Computed values

We ran transition-state theory on optB88-vdW//r²SCAN+rVV10 (no better than guessing on published processes) on the initial uptake of MoOCl4 after the inhibitor bis(dimethylamino)dimethylsilane (100 Pa; a full layer wherever it stays) on bare W(110) vs. a-SiO2 (4.1 OH/nm²) (10 Pa precursor partial pressure) (remark: r2SCAN+rVV10 missed its lab check on sticking probabilities; first steps on ideal surfaces, not a film's selectivity; one patch of a glass that a learned potential made; the slab has a lower form; this approach missed its lab check on selectivity; uptake on W(110) is rough) and found that its log10[uptake rate on W(110) / uptake rate on SiO2] at 250 °C is 7.9.